Formula, Symmetry, System, Functional, Remark, Bulk modulus B [GPa]
SrCa3Po4, Pm-3m, -, HSE06 hybrid DFT, -, 34
SbTi2, P6_3/mmc, -, HSE06 hybrid DFT, -, 128
SrRu2GeAs, Fmm2, Fmm2 order, PET-OMAD-S (machine-learned potential), -, 94
Nb5Cd, Cmmm, -, DFT (PBEsol), -, 167
CsIO6Pt, P312, -, MACE-MPA-0 (machine-learned potential), -, 29
CrLiO4Rb, P6_3, -, PET-OMat-S (machine-learned potential), -, 27
BaAu3Si, P4/nmm, -, SevenNet-0 (machine-learned potential), -, 63
Li5MnPt6, Immm, -, DFT (PBEsol), not the ground state, 117